Calculated properties

Sr2YVO6 (space group P21/c), at 8 GPa | mBEEF | computed smallest valence-to-conduction band gap at the same k-point 2.182 eV
Ba<sub>4</sub>Ca<sub>2</sub>GeSnTe<sub>8</sub> (space group C2/m, #12), +4.5% shear strain between [001] and [010] | HSE06 | computed smallest valence-to-conduction band gap at the same k-point 2.098 eV
Rb2Pt4SeS5 (space group Cm) | HSE06 | computed smallest valence-to-conduction band gap at the same k-point 2.170 eV
Li<sub>3</sub>PSe<sub>4</sub> (space group Pmn2<sub>1</sub>, #31) | HSE06 | computed smallest valence-to-conduction band gap at the same k-point 3.016 eV | orientationally averaged effective hole mass (harmonic average) 1.089 mₑ
F<sub>3</sub>P (space group Ama2, #40), at 4 GPa | HSE06+D3 | computed smallest valence-to-conduction band gap at the same k-point 7.441 eV
C3H5N3O8 (space group Cmc21) | HSE06+D3(BJ) | computed smallest valence-to-conduction band gap at the same k-point 5.628 eV
NiO<sub>6</sub>SrTe (space group P312, #149) | revTPSS | computed smallest valence-to-conduction band gap at the same k-point 1.414 eV
CuGaBr4 (space group I-4) | optB88-vdW (remark: doubtful: it relaxed to a cell whose proportions differ from the given one's by over 8%) | computed smallest valence-to-conduction band gap at the same k-point 1.535 eV
CsNa2Bi (space group Fm-3m), on the lattice of CsNa2Sb | evGW0@r2SCAN | computed smallest valence-to-conduction band gap at the same k-point 1.307 eV
CdF<sub>8</sub>H<sub>4</sub>Mg (space group F222, #22) | LAK | computed smallest valence-to-conduction band gap at the same k-point 6.307 eV
Al<sub>3</sub>InS<sub>4</sub> (space group P6<sub>3</sub>mc, #186) | rev-vdW-DF2 | computed smallest valence-to-conduction band gap at the same k-point 2.079 eV
AsGa<sub>2</sub>P (space group Cm, #8), +2% biaxial strain in the (010) plane | evGW0@r2SCAN | computed smallest valence-to-conduction band gap at the same k-point 1.876 eV [measured: GaP0.5As0.5 (alloy, F-43m): smallest direct gap 2.04 eV (polycrystal, 1e+17 carriers per cm³, 300 K, electroreflectance)]